{"compound": "Sn3SeS5", "space_group": "P3m1", "method": "LDA (VWN)", "calculated band gap [eV]": 0.71}
{"compound": "cubic calcium fluoride", "system": "+1.5% uniaxial strain along [110]", "experiment": "unstrained CaF2 (Fm-3m): band gap 12.5 eV", "method": "GLLB-SC", "calculated band gap [eV]": 12.93}
{"compound": "InZr4C2S", "space_group": "P-6m2", "method": "SevenNet-0 (machine-learned potential)", "elastic constant C44 [GPa]": 48.23, "Poisson's ratio (Hill average)": 0.331, "longitudinal speed of sound in a polycrystal [km/s]": 5.470, "transverse speed of sound in a polycrystal [km/s]": 2.752, "elastic Debye temperature [K]": 356.4}
{"compound": "Na6S2Se", "space_group": "I4/mmm", "method": "HSE06 hybrid DFT", "volume [Å³/atom]": 24.1}